{"compound": "rhombohedral FeCrVO7", "space_group": "R3", "method": "r²SCAN+U", "magnetic moment [μB per atom]": 0.00}
{"compound": "monoclinic Ca4Zr3Nb2F30", "space_group": "C2/m", "method": "PBE0", "magnetic moment [μB per atom]": 0.00}
{"compound": "rhombohedral CdCN2 (cadmium cyanamide)", "space_group": "R-3m", "method": "DFT-PBE", "magnetic moment [μB per atom]": 0.00}
{"compound": "orthorhombic LuYCo2Ge4", "space_group": "Pmma", "method": "DFT (r2SCAN)", "magnetic moment [μB per atom]": 0.00}
{"compound": "CsCdTl3", "space_group": "I-4m2", "method": "DFT (r2SCAN)", "magnetic moment [μB per atom]": 0.00}
{"compound": "monoclinic Co2ZnGa4Ge", "space_group": "C2/m", "method": "DFT (r2SCAN)", "magnetic moment [μB per atom]": 0.00}
{"compound": "monoclinic Pb3HS3Br", "space_group": "Cm", "method": "r²SCAN+rVV10", "magnetic moment [μB per atom]": 0.00}
{"compound": "MgAl2O4 spinel", "space_group": "Fd-3m", "method": "DFT-PBE", "magnetic moment [μB per atom]": 0.00}
{"compound": "orthorhombic KMn4AsSe3", "space_group": "Amm2", "method": "hybrid DFT (HSE06)", "magnetic moment [μB per atom]": 0.00}
{"compound": "KCrS2", "space_group": "R-3m", "method": "r²SCAN+rVV10", "remark": "the magnetic order is undecided", "magnetic moment [μB per atom]": 0.75}
{"compound": "tetragonal NaMn2AsSe", "space_group": "P4mm", "method": "DFT (r2SCAN)", "magnetic moment [μB per atom]": 0.00}
{"compound": "tetragonal CsOH·2H2O", "space_group": "I4mm", "method": "DFT (r2SCAN)", "magnetic moment [μB per atom]": 0.00}